Benchmark for Lu5Rh4Ge10 (P4/mbm)

Band gap. Calculations give 0.00 eV with r2SCAN meta-GGA. Measurements give 0 eV (tP38 (Co4Sc5Si10 type), a metal, no gap).